Computed values

PBEsol predicts that Co3 Lu2 Ti1 (space group P2/m) has a net moment of 0.16 μB per atom.

r²SCAN gives Mn1 Pd8 (space group I4/mmm) a net moment of 0.75 μB per atom.

PBEsol gives Ni3 Rh1 (space group I4/mmm) a net moment of 0.67 μB per atom.

HSE06 predicts that Cl2 F2 K1 V1 (space group P4/mmm) has a net moment of 0.33 μB per atom.